Computed values

When the (11-20) face of ordered Sn0.25Ge0.75 [R-3] (15.5 Å film) is calculated with DFT-HSE06, the theoretical E_g is 0.0 eV.